Calculated properties

Calculations on Ba2Sr3InAl5 [No. 187] with r²SCAN yield a lightness in the CIE L*a*b* color space of 77, a colour parameter a* of 0.00, a colour coordinate b* of 5 and a C* (CIELAB color) of 5. With r²SCAN, we obtain for SrGa3Ge [No. 107] a Sr 4d partial density of states at the Fermi level per eV per Sr atom of 0.15, a Ga 4s partial density of states at the Fermi level per eV per Ga atom of 0.069, a Ga 4p partial density of states at the Fermi level per eV per Ga atom of 0.18, a Ge 4s partial density of states at the Fermi level per eV per Ge atom of 0.044 and a Ge 4p partial density of states at the Fermi level per eV per Ge atom of 0.13. With r²SCAN, we obtain for CuInGa [No. 131] a mean Cu Bader volume of 15.8 Å³, a mean In Bader volume of 20.8 Å³ and a mean Ga Bader volume of 18.8 Å³. With r²SCAN, we obtain for BaBeNpN3 [P-1] an effective mass mn* for electrons 5° away from [1−11] of 0.66 m0, an electron effective mass at 18° from the a axis of 1.1 m0 and an effective mass mn* for electrons 5° away from [011] of 2.4 m0. With r²SCAN+rVV10, we obtain for Sr2CaSnN [No. 123] a reflectance at 450 nm of 27 %, a reflectance at 550 nm of 20 %, a reflectance at 633 nm of 28 % and a reflectance at 650 nm of 28 %. With r²SCAN, we obtain for ZrIrAl [Pnma] an avg. Im ε_inter for λ from 800 to 2500 nm of 40. Calculations on K2Mg2PoO6 [No. 12] with r²SCAN+SOC yield an Eg (r2SCAN+SOC) of 2.40 eV. With r²SCAN, we obtain for Sr2Pd4AgSn3 [No. 115] an interband contribution to ε2 at 0.5 eV of 67, an interband contribution to ε2 at 0.75 eV of 49, an interband contribution to ε2 at 1 eV of 26, an interband contribution to ε2 at 1.25 eV of 20, an interband contribution to ε2 at 1.5 eV of 14 and an interband contribution to ε2 at 2 eV of 7.6. Calculations on LaMg2InSn [No. 63] with r²SCAN yield an interband contribution to ε2 at 3 eV of 14 and an interband contribution to ε2 at 5 eV of 5.0. With r²SCAN, we obtain for Pt3Ag [No. 166] a Pt 5d partial density of states at the Fermi level per eV per Pt atom of 1.22 and an Ag 4d partial density of states at the Fermi level per eV per Ag atom of 0.091. With r²SCAN, we obtain for La2Cu4AuGe3 [No. 115] a B0 of 103 GPa. Calculations on Ra2LaSbO6 [Fm-3m] with r²SCAN yield an energy above hull (E_hull) of 0.0 meV per atom, a cohesive energy per atom of 5.46 eV per atom, a crystallographic density Dx of 8.05 g cm⁻³ and a formation enthalpy with spin-orbit coupling of -2.806 eV per atom. With r²SCAN, we obtain for La2TiPt4Ga3 [No. 115] a largest sphere-integrated spin magnetisation of 0.65 μB. Calculations on KCdSeF [No. 186] with HSE yield a calculated Eg of 2.57 eV. With r²SCAN+rVV10, we obtain for ordered Cs0.5Rb0.5EuSb [No. 99] a nearest-neighbour bond length d(Eu–Sb) of 3.25 Å, a nearest-neighbour bond length d(Rb–Sb) of 3.75 Å and a nearest-neighbour bond length d(Cs–Sb) of 3.78 Å. With r²SCAN, we obtain for Mg6Cd2Ga [P-62m] a Vzz at the Cd nucleus of 7.20 ×10²¹ V/m², an asymmetry parameter of the electric field gradient at Cd of 0.00, a Vzz at the Ga nucleus of 5.25 ×10²¹ V/m², an asymmetry parameter of the electric field gradient at Ga of 0.00, an unsigned quadrupole coupling constant (QCC) of Ga of 21.7 MHz and a frequency of the uppermost Ga NQR line of 10.8 MHz.